- Ba3Ti2PbO9 [Amm2], neutral Ti vacancy, 30-atom cell: DD-RSH-CAM theoretical occupied-unoccupied gap 1.500 eV, total magnetization of the cell 4 μ_B, highest spin moment of any atom 0.899 μ_B